First-principles data

r²SCAN predicts that the V<sub>Pt</sub>[0] defect (next to 8 Al, 5 Pt and 1 Ru) in Al<sub>4</sub>Pt<sub>2</sub>RhRu in P4mm (32-atom simulation cell) has a mean radial displacement of the defect's first coordination shell (positive outward) of -0.045 angstrom and a largest host-atom relaxation distance of 0.097 angstrom. r²SCAN gives the Zn<sub>La</sub>[0] defect (3-fold site) in ZnAgIrLa<sub>2</sub> in P-1 (30-atom simulation cell) a mean radial displacement of the defect's first coordination shell (positive outward) of -0.085 angstrom and a largest host-atom relaxation distance of 0.425 angstrom.